1. Pd2AuZn in P4/mmm: GGA-PBEsol calculated electronic band gap 0.00 eV
2. NbSeS in R3m, 1 + 1 superlattice: vdW-DF3-opt1 calculated electronic band gap 0.00 eV